Calculated properties

Crystal & Symmetry & Case & Method & Result \\
\hline
ZnBi2 & P-3m1, trigonal & under +3.6% shear between [1-100] and [0001] & GGA-PBEsol & average Fermi velocity 7.660 10⁵ m/s; shear stress 0.802 GPa \\
1T-hafnium diselenide & - & +1.5% [1-100] uniaxial strain & LDA & E(ε) − E(0) 1.962 meV/atom; uniaxial tensile stress (negative in compression) 1.837 GPa \\
TaNb2WSe8 & P-6m2 & - & HSE06 & mean density of states in a window of roughly ±0.4 eV centred on EF 0.426 states/eV per atom \\
Hf3RuCo2 & P-3m1 & - & GGA-PBEsol & mean density of states in a window of roughly ±0.4 eV centred on EF 0.759 states/eV per atom; electron spin polarization in an energy window around EF 5.62 %; highest spin moment of any atom 0.926 μ_B \\